DFT results

a polar Pca2_1 Hf0.5Zr0.5O2(001) slab between the Ta faces of two TaN(111) electrodes shorted together (8 cation planes thick, ordered alloy, rock-salt TaN strained to fit the film, abrupt single-domain model, polarization counted from cubic fluorite, with 1/2 O removed for each outermost cation at its top interface, polarized toward the top interface, at the interface that the polarization points away from) was studied in r²SCAN+rVV10 (remark: not checked against measurements; an electrode reconstructed), where its N_contacts/A for Hf(film)–Ta(electrode) equals 13.9 per nm², its closest Hf(film)···Ta(electrode) contact equals 2.93 Å and its mean contact distance between the film's hafnium and the electrode's tantalum atoms equals 3.52 Å. Within DFT-PBEsol, the band of the less bonded N-H stretch of hydrogen-bonded NH2 bonded to Hf and Si (one mode per cell) at the reacting site before the step N-H* + N-HfCl3* → (N)2HfCl2* + HCl (earlier: HfCl4 binds at N-H and loses Cl as HCl) on β-Si3N4(0001) with NH2 and NH coverages of 6.0 and 6.0 nm⁻² (1.5 nm² per periodic cell) (remark: such values missed their lab check in r2SCAN+rVV10) is found to have a harmonic wavenumber of 3369 cm-1. the H3PO4-facilitated rupture of the Si–N linkage SiF2-NH by H2O in a cyclic SiF2NH(SiH2NH) cluster model of silicon nitride under aqueous conditions (explicit solvation by 3 further H2O, 1 mol dm⁻³ etchant, by an associative mechanism) was studied in LC-ωPBE-D3(BJ)/SMD//B3LYP-D4 (remark: this method missed its lab check), where its ΔG_RC relative to isolated reactants (T = 25 °C) equals 23.4 kJ/mol, its ΔG_TS1 relative to the sum of the isolated reactants (Si–O bond making, T = 25 °C) equals 30.6 kJ/mol, its free energy of intermediate 1 (adduct) at 25 °C with respect to the separated reactants equals 18.3 kJ/mol, its ΔG(TS2, 3 H transfers) vs. separated reactants at 25 °C equals 27.9 kJ/mol, its Gibbs free energy of the second intermediate (adduct) relative to the separated reactants at 25 °C equals -69.5 kJ/mol and its ΔG(TS3, Si–O formation) vs. separated reactants at 25 °C equals -29.9 kJ/mol. Within DFT (r2SCAN), P on Si's site with added H near the interface of pseudomorphic Si0.5Ge0.5 on Si(001) (depth in Si = 3.4 Å, relative to interface 1) (remark: one site in one model; the passivant doesn't stay bonded at the defect; its depth differs with its charge; not checked against measurements) is found to have an E_bind(H) (relative to the isolated atom, ε_F at the VBM of Si0.5Ge0.5, positive if exothermic) of 1.21 eV, an energy gain on capture of a neutral H atom from vacuum (Fermi level at the centre of the Si0.5Ge0.5 gap, positive if exothermic) of 1.42 eV and an energy cost of removing the bound H as a free atom with E_F at the conduction band edge of Si0.5Ge0.5 of 1.62 eV.